Computed values

Si(100)-(2×1), with one H on each dimer atom, those unreacted Si-H bonds that were held in place (7 per cell) around the step Si-H* + B2H6 → Si-B2H5* + H2, 1.2 nm² cell
functional: finite-field PBEsol
remark: not checked against measurements; the product may have lower forms; each bond is taken as a local mode
summed infrared intensity of their stretches (after the step, field normal to the surface): 87 km/mol